DFT results

tetragonal Zr4N2O5 in I4cm, #108, ε_biax = +2% in the (110) plane, all other strains zero by PBEsol => ε(0) 33
rhombohedral indium trifluoride in R-3c, #167, -1.5% (0001) biaxial strain by PBEsol => ε(0) 7
vacancy-ordered double perovskite rubidium chloroplatinate, -0.5% (001) biaxial strain by PBEsol => ε(0) 6
rhombohedral TaBiBa2O6, under an applied pressure of 3 GPa by PBEsol => ε(0) 62